Compound  Space group  System  Theory  Remark  Result
monoclinic gallium sesquioxide  -  (v_O + Al_Ga) complex, O site with 3 Ga neighbours at a mean 1.91 Å and Ga site with 6 O neighbours at a mean 2.00 Å, magnetic moment 1 μ_B at q = +1 and 0 μ_B at q = 0, metastable configuration at q = 0  HSE  one charge is never the lowest (negative U); the pair isn't bound at some charges  configuration-coordinate difference ΔQ between the q = +1 and q = 0 equilibrium geometries 5.57 amu^½ Å; ΔR_max between charge states +1 and 0 0.57 Å
bond-breaking step Zn(C2H5)2* → Zn(C2H5)* + C2H5* on Mo(110) with a pre-adsorbed (Cp) layer of 2.3 nm⁻²  -  in-plane cell area 1.75 nm²  rev-vdW-DF2  this method missed its lab check on clean surfaces' barriers; no saddle was found on the path  energy of the highest point on the proposed path relative to the adsorbed reactant 0.09 eV; barrier along the proposed path, relative to the gas-phase reactant -1.42 eV
gaseous SeMe(OtBu)  -  name: (tert-butoxo)(methyl)selenium  ωB97M-V without VV10//ωB97X-D3(BJ)  -  dipole moment 1.58 D
cubic gallium monoarsenide  -  Pd_Ga, charge -1, spin 1, about C3v symmetry, nucleus: As with 3 Ga at 2.41 Å and 1 Pd at 2.46 Å, 2.46 Å from the atom with the most spin  PBEsol on HSE06 geometries  the ground state is unsure; sensitive to the k-mesh; rough, as it's sensitive to the k-mesh; the isotropic part lacks core polarization; in a test radical the isotropic part was over 25% off the all-electron value  ⁷⁵As isotropic hyperfine coupling constant a_iso -13.7 MHz; axial hyperfine interaction parameter b for ⁷⁵As (where A∥ = a + 2b) -2.43 MHz
Si-doped cubic BN (F-43m) with 3.12% of the N sites substituted (2.7×10²¹ cm⁻³)  -  ordered neutral dopants, r2SCAN lattice parameters of the pristine host, site symmetry 3m, spin-orbit coupling neglected  LAK on r2SCAN geometries  not checked against measurements; another form is close in energy, and other methods may prefer it  calculated first moment of the lowest majority-spin in-gap impurity band above the VBM 1.47 eV; calculated lower edge of the lowest majority-spin in-gap impurity band relative to the VBM 1.20 eV; calculated E_top − E_VBM of the lowest majority-spin in-gap impurity band 1.83 eV; occupied fraction of the lowest majority-spin defect band in the energy gap 100 %; localisation on the Si atom of the lowest majority-spin in-gap impurity band 25 %; Si neighbor projection of the lowest majority-spin in-gap impurity band 31 %
fluorinated monoclinic HfO2(-111), with 18.3 F per nm²  -  O atom (bonded to H and O, and to Hf of the surface; donating an H bond to F) of intact adsorbed H2O2, coverage 0.76 per nm²  r2SCAN on r2SCAN+rVV10 geometries  the surface is metastable, as it has a lower form; a bond of the surface opens  ground-state QTAIM charge of O -0.70 e
reaction CF3C(O)2CHC(CF3)O* + O* → CF3C(O)2CC(CF3)O* + OH* on the Ir(100) surface  -  -  r2SCAN+rVV10//rev-vdW-DF2  not checked against measurements  energy change of the surface reaction, each species adsorbed on its own -0.36 eV
the reaction Cu(iPr-amd)* + H* → Cu* + HiPr-amd* on Al/Cu-terminated η2-CuAl(001) (axes b < c < a)  -  HiPr-amd: N,N'-diisopropylacetamidine, iPr-amd: N,N'-diisopropylacetamidinate  harmonic transition-state theory on r2SCAN+rVV10//rev-vdW-DF2  the same calculation in rev-vdW-DF2 missed its lab check on barriers  log10 of the forward reaction rate per site in s⁻¹ at unit coverages and 200 °C -1.6; log10 of the forward reaction rate per site in s⁻¹ at unit coverages and 300 °C 0.9; log10 of the forward reaction rate per site in s⁻¹ at unit coverages and 400 °C 2.7; log10 of the reverse rate constant in s⁻¹ at 300 °C, per site at unit coverages 6.9
ordered Hf0.5Zr0.5O2  Pc, #7  (Si_Hf + Si_Hf) complex, polar orthorhombic phase, Hf and Zr in alternate (001) planes, charge +1, spin 1/2, about C1 symmetry, nucleus: Zr with 7 O at 2.05 to 2.66 Å, 2.66 Å from the atom with the most spin  DD-PBE0 on HSE06 geometries  a lower, rearranged state exists  e²qQ/h (⁹¹Zr) -58.3 MHz; spin-up minus spin-down electron count in the atom's Voronoi cell -0.003 electrons
cubic yttrium sesquioxide  -  (N_O + Ge_Y) complex, charge +1, spin 1/2, on the Y site with 6 O at a mean 2.28 Å, about C1 symmetry, nucleus: O with 1 Ge at 1.83 Å and 3 Y at 2.38 to 2.48 Å, 2.84 Å from the atom with the most spin  HSE  -  isotropic hyperfine interaction with the oxygen-17 nucleus -5.46 MHz; A_dip(¹⁷O) (A∥ = A_iso + 2A_dip) -3.77 MHz; oxygen-17 quadrupole coupling constant (QCC) -5.02 MHz; asymmetry of the EFG tensor 0.18; spin-up minus spin-down electron count in the atom's Voronoi cell 0.020 electrons; s-orbital spin population in the atom's PAW sphere 0.001 electrons
near-interfacial As-centered dangling bond (back-bond atoms: 2 Ga) in Al2O3-covered, As-terminated GaAs(001)  -  0.7 Å into the GaAs from interface 1, the upper As-terminated (001) face of GaAs against Al2O3, total charge 0, reaction: among the atoms of As• + HCl, a step that breaks Cl-H and forms As-H and Al-Cl  r2SCAN+rVV10  one path at one site in one model; a more direct path may be much lower; not checked against measurements  forward activation energy 0.18 eV
clean W(110)  -  surface W atom (bonded to 10 W, and to Cl and Zr of the adsorbate; 0.1 Å above the adsorbate-free surface's top heavy atom; one of 4 alike) beside intact adsorbed ZrCl4, adsorbed at an areal density of 0.88/nm²  PBEsol ΔSCF on r2SCAN+rVV10 geometries  its lab check passed, but had no case like this; partly dissociated, with a bond stretched by over 18%  W 4f7/2 binding energy (referenced to the Fermi level, calibrated to one measured line) 31.27 eV; W 4f7/2 core-level shift with respect to the substrate line -0.12 eV
protolytic ligand exchange Sc(N(CH3)2)3 + N2H4 → Sc(N(CH3)2)2(NH2NH) + HN(CH3)2 in the gas phase  -  -  ωB97M-V//ωB97X-D3(BJ)  this method missed its lab check on transition metals' reaction enthalpies  enthalpy change from reactants to products at 298 K -52.2 kJ mol⁻¹; Gibbs free energy of the products relative to the reactants at 100 °C and 1 bar -59.2 kJ mol⁻¹; Gibbs free energy of the products relative to the reactants at 200 °C and 1 bar -61.3 kJ mol⁻¹; Gibbs free energy of the products relative to the reactants at 300 °C and 1 bar -63.6 kJ mol⁻¹; Gibbs free energy of the products relative to the reactants at 400 °C and 1 bar -65.9 kJ mol⁻¹
the reaction Ni(CH2CHCH2)(Cp)* → Ni(cyclo[CCHCHCHCH])(CH2CHCH2)* + H* on Al/Ni-terminated NiAl(110) precovered with 4.3 C2H5 per nm²  -  0.94 nm² cell  harmonic transition-state theory on RPBE//rev-vdW-DF2  the layer rearranges into a higher form than its reference, and a lower one may exist; may be too fast, as any rise to the separated fragments isn't counted  log10 of the reactive sticking coefficient at 300 °C, neglecting site blocking by the layer -31.3
rutile tin(IV) oxide  -  Os_Sn, total spin moment of 0 μB in the +2 charge state and 1 μB in the +1 charge state, with a metastable structure in the +1 charge state  HSE06 + one-dimensional multiphonon theory  a lower electronic state was found; other routes probably dominate; such values missed their lab check badly, and real capture can be far faster  hole trapping cross-section at room temperature, direct multiphonon mechanism, trap charge +1 before capture 6.5e-24 cm²; hole trapping cross-section at 450 K, direct multiphonon mechanism, trap charge +1 before capture 2.2e-23 cm²; direct multiphonon hole capture coefficient at room temperature for the defect in charge state +1 6.5e-17 cm³/s; apparent activation energy E_σ for hole capture at charge +1, from the cross-section near 300 K 0.08 eV
cubic boron monoarsenide  -  H_i, total spin moment of 1 μB in the 0 charge state and 0 μB in the -1 charge state, with a metastable structure in the 0 charge state  HSE06 + one-dimensional multiphonon theory  from an extrapolated curve; such values missed their lab check badly, and real capture can be far faster  direct MPE electron capture cross section at room temperature (initial charge 0) 3e-19 cm²; direct MPE electron capture cross section at 150 K (initial charge 0) 6.6e-20 cm²; direct MPE electron capture cross section at 450 K (initial charge 0) 1.1e-18 cm²; direct multiphonon electron capture coefficient at room temperature for the defect in charge state 0 6e-12 cm³/s; activation energy of the electron capture cross-section near 300 K, charge state 0 0.08 eV
Au  Fm-3m  Bi migration by the vacancy mechanism, on Au's site, paired with a vacancy of Au  PBEsol on r2SCAN geometries  the same calculation in r2SCAN missed its lab check on differences between solutes  E_a for diffusion, equilibrium c_v 1.04 eV; extrinsic diffusion activation energy (fixed vacancy concentration) 0.38 eV
Al(CH3CH(CH3)O)(CH3)2(g) + CH3OH(g) → Al(CH3O)(CH3)2(g) + CH3CH(CH3)OH(g)  -  -  transition-state theory with Eckart tunneling on ωB97M-V//ωB97X-D3(BJ)  this method missed its lab check on rates; overstated, as the saddle lies below the reactants  log10 of the fraction of collisions leading to reaction at 100 °C (high-pressure limit) -0.3; log10 of the fraction of collisions leading to reaction at 200 °C (high-pressure limit) -0.3; log10 of the fraction of collisions leading to reaction at 300 °C (high-pressure limit) -0.8; log10 of the fraction of collisions leading to reaction at 400 °C (high-pressure limit) -1.4
4H-SiC  P63mc  C on Si's site next to Ti on Si's site, 4H polytype, charge -1, C1 symmetry, local vibrational mode: the 5th highest of 5, in a phonon gap  r²SCAN  -  modal kinetic energy fraction (one C at 1.70 Å from the defect C) 0.35; modal kinetic energy fraction (one C at 1.69 Å from the defect C) 0.22; KE(defect C)/KE(mode) 0.12; fractional contribution to the mode kinetic energy from a C atom in the neighbourhood of the defect 0.07
amorphous ternary oxide containing indium and gallium in a mole ratio of 1 to 2  -  Ga atom (bonded to 5 O; 2.49 Å from the defect) at interstitial H (charge +1; as a hydroxyl; nearest metals Ga at 2.5 Å, In at 2.6 Å, Ga at 2.6 Å, In at 2.7 Å and In at 2.9 Å)  r²SCAN  such values missed their lab check; a learned potential made the glass  ⁷¹Ga quadrupole coupling constant (C_Q) -13.7 MHz; asymmetry η_Q of the quadrupole coupling tensor 0.64
SiHI2* on Si-terminated tetragonal WSi2(112) with O* preadsorbed at 12.9 nm⁻²  -  in-plane cell area 1.24 nm²  optB88-vdW//rev-vdW-DF2  the same calculation in rev-vdW-DF2 missed its lab check on clean surfaces; the surface itself rearranges; may include a further rebuilding of the surface  reaction energy to form it from the gases HI, SiH4 and H2 -2.22 eV
gaseous Zr(MeCp)2  -  name: bis(methylcyclopentadienyl)zirconium  G0W0@ωB97X-D3(BJ)//ωB97X-D3(BJ)  not checked against measurements  BE of occupied level 19 (levels counted from the highest, degeneracies grouped) 22.1 eV; BE of occupied level 20 (levels counted from the highest, degeneracies grouped) 23.6 eV; BE of occupied level 21 (levels counted from the highest, degeneracies grouped) 26.4 eV; BE of occupied level 22 (levels counted from the highest, degeneracies grouped) 33.2 eV; BE of occupied level 23 (levels counted from the highest, degeneracies grouped) 34.4 eV; BE of occupied level 24 (levels counted from the highest, degeneracies grouped) 35.0 eV
initially bare (110)-oriented rutile GeO2 after replacement of 3.7 × 10¹⁴ O atoms/cm² with 2 Br per atom removed  -  reaction O(surface) + Br2(g) → 2 Br(surface) + 1/2 O2(g), surface area of 1.07 nm² per cell  RPBE//r2SCAN+rVV10  not checked against measurements; a rebuilt layer, which a real surface needn't reach; sensitive to the slab's thickness; this coverage is unstable against its neighbours, or a lower structure was missed  average ΔE of reaction over the coverage range from zero to the present coverage 1.26 eV
TiN(001)/monoclinic HfO2(010)/TiN(001) capacitor  -  O atom (bonded to 3 Hf at 2.02 to 2.26 Å; 2.4 Å from the defect's centre; 4.5 Å into the monoclinic HfO2(010) from the electrode's outer plane) at an O vacancy (4.4 Å into the monoclinic HfO2(010) from the electrode's outer plane) in a stack  LAK ΔSCF on r2SCAN geometries  atoms' shifts narrowly missed their lab check; one small model of the interface; the stack has a lower, rebuilt form; the shift's zero is unsure by a few tenths of an eV  BE(O 1s) − mean BE(O 1s in defect-free monoclinic HfO2(010), 3–5.5 Å from the metal) -0.26 eV
α-cristobalite SiO2(101) slab bearing 4.9 single silanols (≡Si-OH) per square nanometer of surface  -  gain peak (mostly the Hf-H stretch of HfH bonded to four O) in the infrared difference spectrum (after less before, reacting groups only, field normal to the surface, 20 cm-1 line width) of the step O-Hf(OMe)3* → O-HfH(OMe)2* + H2C=O (earlier: Hf(OMe)4 monomer binds at O-H and loses OMe as MeOH), in-plane cell area of 1.6 nm²  r2SCAN+rVV10  not checked against measurements; the product may have lower forms  infrared intensity per cell of a single line as high as the gain peak 190 km/mol
bixbyite diindium trioxide  -  (v_In + Mo_In) complex, charge +1, spin 1/2, on the In site with 6 O at a mean 2.18 Å and the In site with 6 O at a mean 2.19 Å, about C1 symmetry, nucleus: In with 6 O at 2.15 to 2.20 Å, 4.51 Å from the atom with the most spin  DD-PBE0 on HSE06 geometries  this charge is never the stable one  C_Q(¹¹⁵In) 145 MHz; spin-up minus spin-down electron count in the atom's Voronoi cell 0.000 electrons
a free-standing (101) film of 6 cation layers cut from tetragonal (P42/nmc) ZrO2  -  indexed on a 3.6 × 3.6 × 5.2 Å cell, with 2 H2O taken up on each face, doped with 2 La for Zr and 1 O vacancy per 45 Å² cell, dopants in the outermost cation layer  r2SCAN on r2SCAN+rVV10 geometries  not checked against measurements; includes a lasting rearrangement of the host; sensitive to the arrangement of H  change in the vacuum level difference across the slab relative to the undoped slab (surface closer to the dopants minus surface farther away) -0.59 eV
fluorinated α-Al2O3(0001), θ(F) = 10.2 nm⁻²  -  ligand transfer F* + Hhfac → hfac* + HF, which hands hfac to a top Al atom (originally bonded to 2 O and 2 F), surface area of 1.37 nm² per cell  rev-vdW-DF2//r2SCAN+rVV10  r2SCAN+rVV10 missed its lab check on barriers; a more strongly bound state lies off this path; the starting site has a lower form  overall barrier including desorption (largest rise from any state to a later one) 0.72 eV
the aqueous equilibrium [RuO(OH)4] + C2H4O2 ⇌ [RuO2(C2H3O2)(OH)(H2O)] + H2O  -  ligand, in any protonation state: acetate  ωB97M-V/SMD//B3LYP-D4 with 12 explicit outer waters  not checked against measurements, and ωB97M-V/SMD's mean absolute error on binding constants is 2.5 log units; a structure keeps a stray imaginary mode  decadic logarithm of K_eq at 25 °C 3.8; standard Gibbs free energy of reaction at 25 °C -21.6 kJ mol⁻¹
polar orthorhombic (Pca21) Hf0.5Zr0.5O2 with Er on 6.25% of the cation sites and compensating vacancies on 1.56% of the O sites  -  clamped to the polar phase's (001) plane at -2% biaxial strain, in its own lowest orientation, one quasi-random Hf15Zr15Er2O63 cell  r²SCAN  not checked against measurements  energy relative to the polar orthorhombic Pca2_1 film -23.4 meV per formula unit
reaction Rh(acac)(cod)* → Rh(CH3C(O)CHC(CH2)O)(cod)* + H* on Rh(211) precovered with 11.2 B per nm²  -  1.78 nm² cell, acac: acetylacetonate, cod: 1,5-cyclooctadiene  r2SCAN+rVV10//rev-vdW-DF2  the same calculation in rev-vdW-DF2 missed its lab check on clean surfaces' barriers; the surface itself rearranges; the slab's lower magnetic state isn't used  transition-state energy relative to the adsorbed reactant 0.53 eV; transition-state energy referenced to the vapor-phase reactant -3.04 eV
S-for-N substitution at a dangling-bond N back-bonded to two Si, near the Si3N4/GaN interface on the polar faces  -  a-Si3N4/GaN(0001) Ga-face, interface 1, 2.7 Å into the a-Si3N4  HISS  one site in one model; not checked against measurements  passivation reaction energy (negative if exothermic) exchanging atoms with orthorhombic S8 and N2 molecules (Fermi level at mid-gap of GaN) 0.36 eV